zinc-blende GaAs (F-43m), Sb on As's site, neutral by HSE -> antimony–gallium distance for the 4 closest gallium neighbors 2.58 angstrom, longitudinal force constant ΦL(Sb–Ga) for the 4 Ga atoms nearest to Sb 6.8 eV/Å²